Calculated properties

## IrIn3 (Pnma), (100) surface, 7.5 Å film
HSE06 results
density of states within about 0.4 eV of the Fermi level: 0.372 states/eV per atom

## tetragonal MoMnFeAl (No. 99), point defect Cu_Mn, site fraction 1/8
PBEsol results
density of states within about 0.4 eV of the Fermi level: 0.680 states/eV per atom